DFT results

Compound & System & Method & Remark & Result \\
\hline
B_Zr defect 1.1 Å beneath the Si-terminated (021) surface of ZrSi2 & axes c < a < b, B relaxes off the site & RPBE on rescaled rev-vdW-DF2 geometries & the same calculation in rev-vdW-DF2 missed its lab check on pure metals; metastable, as a structure with a displaced host atom lies over 1 eV lower & ΔE for host + BH3(g) → host with B in place of one Zr + 3/2 H2(g) + Zr(s) 3.58 eV \\
NHNH adsorbed on the Rh (111) facet & - & optB88-vdW//rev-vdW-DF2 & the same calculation in rev-vdW-DF2 missed its lab check on binding energies & harmonic Gibbs free energy of adsorption at 10 Pa and 200 °C -0.66 eV; harmonic Gibbs free energy of adsorption at 10 Pa and 300 °C -0.41 eV; harmonic Gibbs free energy of adsorption at 10 Pa and 400 °C -0.15 eV \\
bare Ru(0001) & O atom (in CO; bonded to C) of reacted CoCp(CO)2 (split into C6H5CoO (on Ru) and CO (on Ru)), coverage 0.99 per nm² & RPBE ΔSCF on r²SCAN+rVV10 geometries & not checked against measurements; other products may be lower & core-level O 1s binding-energy shift (relative to O bonded to C in gaseous CoCp(CO)2, after adding the adsorbate-free surface's work function) -2.22 eV \\
the intermediate in the aqueous cleavage of the Si-C bond of SiF3-CH3 (a cluster model of a low-k organosilicate) by OH⁻ & 6 further explicit waters, etchant at 1 mol/L, associative path; at this point: adduct & ωB97M-V/SMD//B3LYP-D4 & - & WBI of the Si–C bond to the leaving group 0.78; intrinsic atomic orbital (IAO) charge on the Si center 1.89 e; IAO charge q(C) of the leaving atom -0.93 e; bond order (Wiberg) of the new Si–O linkage 0.72 \\